Crystal & Symmetry & Functional & Formation energy from the elements [eV per atom] \\
\hline
HfCu2 & P6/mmm & PBEsol & -0.16 \\